[r²SCAN+rVV10] hydroxylated α-cristobalite SiO₂(101) (single silanols, 4.9 OH/nm²), reaction O-H* + GeF4 → O-GeF3* + HF (first ligand exchange), 1.63 nm² surface cell: vibrational zero-point contribution to the adsorption energy ΔE_ads in the pre-reaction complex = 0.04 eV, zero-point energy correction to the reaction energy (separated reactants to separated products) = -0.07 eV
[r²SCAN+rVV10] α-AlF₃(01-12) at the pentacoordinated surface site, ligand transfer F* + HBr → Br* + HF, which hands Br to a top Al atom (originally bonded to 5 F), surface unit cell of 1.92 nm²: ZPE contribution to the adsorption energy of the unreacted adsorbed state = 0.04 eV
[r²SCAN+rVV10] Ge(100)-(2×1), with one Br on each dimer atom, etch step (*Ge)2GeBr2 + Br(g) → (*Ge)GeBr3 + *Ge• (Br• breaking the Ge-Ge back bond; once the site has reacted with 1 Br2), 1.28 nm² cell (remark: includes the strain of a crowded layer; one ligand starts as a bridge to another atom; without the halogen atom's spin-orbit coupling): ZPE contribution to the adsorption energy of the unreacted adsorbed state = 0.01 eV
[r²SCAN+rVV10] β-Si3N4(0001) with 6.0 F and 6.0 NH per nm², etch step (*N)2(*NH)SiF + Cl(g) → (*N)2SiClF + *NH• (Cl• breaking the Si-N back bond (to *NH), from the Si side), 1.50 nm² cell (remark: the gas has taken charge in one state, which semilocal DFT tends to put too low; without the halogen atom's spin-orbit coupling): ZPE contribution to the adsorption energy of the unreacted adsorbed state = 0.01 eV
[r²SCAN+rVV10] clean (11-20) AlN, reaction SiH2Cl2(g) → SiH2Cl* + Cl* (dissociative adsorption; SiH2Cl goes to the N atom and Cl to the Al atom) at two bonded surface atoms (bare Al and bare N), 1.07 nm² surface cell: vibrational zero-point contribution to the adsorption energy ΔE_ads in the pre-reaction complex = 0.04 eV, zero-point correction to the reaction energy from the separated reactants to the product = 0.03 eV
[r²SCAN+rVV10] LaCl₃ (10-10) surface, ligand transfer Cl* + HI → I* + HCl, which hands I to a top La atom (originally bonded to 8 Cl), surface unit cell of 1.96 nm²: ZPE contribution to the adsorption energy of the unreacted adsorbed state = 0.03 eV, zero-point energy correction to the reaction energy, from separated reactants to separated products = 0.02 eV
[r²SCAN+rVV10] (100)-oriented Si₀.₅Ge₀.₅ with a 2×1 surface whose dimer atoms each carry one F, etch step (*Si)2SiF2 + F2(g) → (*Si)SiF3 + *SiF (F2 breaking the Si-Si back bond; once the site has reacted with 1 F2), reacting Si initially bonded to two F (1.59, 1.59 Å) and two Si (2.33, 2.34 Å), breaking the 2.34 Å bond, cell area 1.22 nm² (remark: one random arrangement of the alloy): ZPE(adsorbed reactant state) − ZPE(separated reactants) = 0.03 eV, ZPE correction to the reaction energy (separated reactants → product) = 0.09 eV